First-principles data

compound & space group & system & method & remark & result \\
\hline
V3Au5 & Amm2 & - & BLYP & doubtful & mean density of states in a window of roughly ±0.2 eV centred on E$_{F}$ 1.015 states/eV per atom; spin polarization near E$_{F}$ 24.00 %; maximum site-projected spin moment 1.846 μ_B \\
Mg4SiGeO8 & F-43m & - & HSE06+BSE & - & n at 589 nm including e–h interaction 1.807 \\
InMoHf$_{2}$ & P4/mmm & - & HSE06 & - & average volume per atom 20.1 A^3/atom \\
GaHg$_{3}$Ba$_{2}$ & Pmm2 & - & HISS & doubtful & mean density of states in a window of roughly ±0.2 eV centred on E$_{F}$ 0.450 states/eV per atom \\
TaMo5 & Cmmm & - & HSE06 & - & mean density of states in a window of roughly ±0.2 eV centred on E$_{F}$ 0.399 states/eV per atom \\
Cu2Si & Fm-3m & - & PET-OMat-S (machine-learned potential) & - & average volume per atom 14.1 A^3/atom \\
D03 Fe3Ga & Fm-3m & at 4 GPa & PET-OMat-S (machine-learned potential) & without LO-TO splitting & highest Γ-point phonon frequency 288 cm-1 \\
SnNi$_{2}$Ge$_{3}$ & Pn$\bar{3}$m & - & AM05 & - & ΔE$_{f}$ -0.20 eV per atom \\